N1 Ti2 (#136), Cd_Ti by RPBE on r²SCAN geometries (remark: not checked against measurements) => solution energy (against bulk Cd and bulk Ti) 4.02 eV
B2 Ti1 (#191), Be_Ti, chemical-potential range limited by precipitation of the pure elements or by vacancies forming spontaneously, without other compounds as competing phases by r2SCAN (remark: not checked against measurements; may not be converged with the cell's size) => solution energy (Ti-rich, Be from bulk Be) 4.40 eV, solution energy (B-rich, Be from bulk Be) 1.03 eV
Ni3Si (Pm-3m), Y on Ni's site, rich limits set by the pure elements or spontaneous vacancies, ignoring other compounds by RPBE on r²SCAN geometries (remark: not checked against measurements) => solution energy (Ni-rich, Y from bulk Y) 1.96 eV, solution energy (Si-rich, Y from bulk Y) 1.39 eV
C1 N1 Ti2 (#141), Bi_Ti, alloy with ordered site occupancies by r2SCAN (remark: not checked against measurements) => solution energy (against bulk Bi and bulk Ti) 9.65 eV
single interstitial Zn atom in a-Zr2Al2O7, charge state q = 0, lowest-energy site per supercell, averaged over supercells by r²SCAN+rVV10 on r²SCAN geometries (remark: not checked against measurements; a learned potential made the glass; charge or spin leaves the guest in some cells) => solution energy (against bulk Zn) 1.87 eV, solution energy (against a free Zn atom) 0.18 eV
IrSi (Pnma), Pd on Si's site, rich limits set by the pure elements or spontaneous vacancies, ignoring other compounds by RPBE on r²SCAN geometries (remark: not checked against measurements) => solution energy (Ir-rich, Pd from bulk Pd) 1.52 eV, solution energy (Si-rich, Pd from bulk Pd) 2.84 eV
Si2 W1 (#139), F trapped at a vacancy of Si, F coordinated by 1 W and 4 Si, vacancy formation energy included, F referenced to F2 gas and removed Si to elemental Si by RPBE on rescaled r²SCAN geometries (remark: not checked against measurements; vacancy energies converge slowly with the cell's size in this crystal) => solution energy (without zero-point energy) 0.82 eV, solution energy (with zero-point energy from r2SCAN) 0.83 eV
Pd2 Si1 (#189), Cl trapped at a vacancy of Si, lowest-energy Si site, Cl with 9 Pd neighbours, incl. vacancy formation energy, Cl from HCl with H2 as by-product, μ(Si) from elemental Si by r²SCAN+rVV10 on rescaled r²SCAN geometries (remark: not checked against measurements) => solution energy (without zero-point energy) 3.03 eV, solution energy (with zero-point energy from r2SCAN) 3.01 eV
interstitial iridium impurity in amorphous hydrogenated silicon-rich nitride (SiN:H, 13% H), charge state q = 0, lowest-energy site per supercell, averaged over supercells by r²SCAN+rVV10 on r²SCAN geometries (remark: not checked against measurements; the glass is a bond-switching model; an electronic state is unsure) => solution energy (against bulk Ir) 0.29 eV, solution energy (against a free Ir atom) -7.29 eV
N1 Zr1 (#225), Br_i, ground-state configuration, Br kicks out N and occupies its site, 4 N + 6 Zr neighbours, host N off lattice sites, μ_Br from Br2(g) by r²SCAN+rVV10 on rescaled r²SCAN geometries (remark: not checked against measurements; the small cell strains the interstitial, raising its energy) => solution energy (without zero-point energy) 8.76 eV, solution energy (with zero-point energy from r2SCAN) 8.80 eV
TiSi2 (Cmcm), interstitial Br, most stable site, Br takes a site of Si and pushes that atom out, Br next to 6 Ti and 7 Si, host Si displaced off the lattice sites, Br taken from HBr with release of H2 by PBEsol on rescaled r²SCAN geometries (remark: not checked against measurements; the lowest interstitial has a host atom off its site, which may take a high barrier to reach) => solution energy (without zero-point energy) 7.72 eV, solution energy (with zero-point energy from r2SCAN) 7.72 eV
Ta2N (P-31m), La on Ta's site, rich limits set by the pure elements or spontaneous vacancies, ignoring other compounds by r2SCAN (remark: not checked against measurements) => solution energy (Ta-rich, La from bulk La) 3.17 eV, solution energy (N-rich, La from bulk La) 1.63 eV
Ni_i in a-SiBCN:H (8% H), q = -1, midgap Fermi level, mean over the most stable site in each supercell by HSE06 on r²SCAN geometries (remark: not checked against measurements; the glass is a bond-switching model; the guest binds to a flaw of the glass in some cells; the glass settled further in some cells) => solution energy (against a free Ni atom) -2.51 eV
N1 Ta1 (#189), Ar_i, most favorable site, Ar coordination: 4 Ta + 6 N, reference state: Ar(g) by r2SCAN (remark: not checked against measurements; the small cell strains the interstitial, raising its energy) => solution energy (without zero-point energy) 13.31 eV, solution energy (with zero-point energy) 13.39 eV
silicon-rich hydrogenated amorphous silicon nitride (SiN:H) with 13% H (modelled as Si52N56H16), one HF molecule, at one cell's lowest site, centred 2.36 Å from the nearest atom of the undisturbed glass, closest contact H to N 1.64 Å by rev-vdW-DF2 on r²SCAN+rVV10 geometries (remark: not checked against measurements; the glass is a bond-switching model; for the intact gas, which may also react with the glass) => solution energy (from the free gas, negative if bound) -0.48 eV
TaB2 (P6/mmm), O trapped at a vacancy of Ta, O next to 2 B, including the vacancy's formation, O taken from O2 gas, removed Ta referred to the pure element by PBEsol on rescaled r²SCAN geometries (remark: not checked against measurements; the real crystal is probably full of vacancies, unlike this ideal one) => solution energy (without zero-point energy) 1.14 eV, solution energy (with zero-point energy from r2SCAN) 1.20 eV
N2 Ta1 Ti1 (#141), Zn_N, alloy with ordered site occupancies by PBEsol on r²SCAN geometries (remark: not checked against measurements) => solution energy (against bulk Zn and N2) 6.78 eV
Nb1 Si2 (#180), W_Si by r2SCAN (remark: not checked against measurements) => solution energy (against bulk W and bulk Si) 2.74 eV
Al1 C1 Ti2 (#194), He_i, most favorable site, He coordination: 2 Ti + 3 Al, reference state: He(g) by RPBE on rescaled r²SCAN geometries (remark: not checked against measurements) => solution energy (without zero-point energy) 2.56 eV, solution energy (with zero-point energy from r2SCAN) 2.63 eV
N1 Nb2 (#162), Ti_Nb by r2SCAN (remark: not checked against measurements) => solution energy (against bulk Ti and bulk Nb) -0.77 eV
Ta (#136), Be_i by RPBE on r²SCAN geometries (remark: not checked against measurements) => solution energy (against bulk Be) 1.36 eV
MgAl2O4 with an amorphous structure, one N2 molecule, most stable site in a single supercell, center 2.23 Å from the nearest unperturbed host atom, shortest guest–host distance d(N–O) = 2.39 Å by r²SCAN+rVV10 (remark: not checked against measurements; a learned potential made the glass; bonds of the glass change) => solution energy (from the free gas, negative if bound) 1.85 eV, zero-point correction to the solution energy 0.08 eV
Hf (#194), B trapped at a vacancy, B neighboring 6 Hf, incl. vacancy formation, μ_B from B2H6 with H2 as product by r2SCAN (remark: not checked against measurements; a site further from the vacancy may bind it more) => solution energy (without zero-point energy) 2.05 eV, solution energy (with zero-point energy) 1.72 eV
an extra Ir atom in amorphous Y2Si2O7, charge +1, Fermi level at mid-gap, mean over cells' lowest sites by r²SCAN+rVV10 on r²SCAN geometries (remark: not checked against measurements; a learned potential made the glass; the glass settled further in some cells) => solution energy (against bulk Ir) 3.30 eV, solution energy (against a free Ir atom) -4.28 eV
Mo1 Si2 (#139), Ga_Mo, chemical-potential range limited by precipitation of the pure elements or by vacancies forming spontaneously, without other compounds as competing phases by r2SCAN (remark: not checked against measurements; may not be converged with the cell's size) => solution energy (Mo-rich, Ga from bulk Ga) 4.84 eV, solution energy (Si-rich, Ga from bulk Ga) 3.43 eV
WN (Pm-3m), Cr on W's site, rich limits set by the pure elements or spontaneous vacancies, ignoring other compounds by PBEsol on r²SCAN geometries (remark: not checked against measurements) => solution energy (W-rich, Cr from bulk Cr) 0.54 eV, solution energy (N-rich, Cr from bulk Cr) -0.56 eV
an extra Co atom in amorphous Ga2O3, charge +2, Fermi level at mid-gap, mean over cells' lowest sites by r2SCAN (remark: not checked against measurements; a learned potential made the glass) => solution energy (against bulk Co) -1.47 eV, solution energy (against a free Co atom) -6.09 eV
amorphous CaMgSi2O6, one Ar atom, at one cell's lowest site, centred 2.42 Å from the nearest atom of the undisturbed glass, closest contact Ar to O 2.70 Å by rev-vdW-DF2 on r²SCAN+rVV10 geometries (remark: not checked against measurements; a learned potential made the glass) => solution energy (from the free gas, negative if bound) 0.81 eV
single interstitial Ga atom in a-Ta40W35Si25, relaxed from the largest voids, site-averaged by PBEsol on r²SCAN geometries (remark: not checked against measurements; a learned potential made the glass; an estimate, as the glass settled further at some sites; the glass settled further at some sites) => solution energy (against bulk Ga) 0.57 eV
Si2 Zr1 (#63), Zn_i by r2SCAN (remark: not checked against measurements) => solution energy (against bulk Zn) 2.05 eV
Al1 Ru1 (#221), Os_Ru, chemical-potential range limited by precipitation of the pure elements or by vacancies forming spontaneously, without other compounds as competing phases by PBEsol on r²SCAN geometries (remark: not checked against measurements) => solution energy (Ru-rich, Os from bulk Os) 0.56 eV, solution energy (Al-rich, Os from bulk Os) -0.70 eV
Al2 Au1 (#225), Ni_Al, chemical-potential range limited by precipitation of the pure elements or by vacancies forming spontaneously, without other compounds as competing phases by RPBE on r²SCAN geometries (remark: not checked against measurements) => solution energy (Au-rich, Ni from bulk Ni) 0.33 eV, solution energy (Al-rich, Ni from bulk Ni) 0.96 eV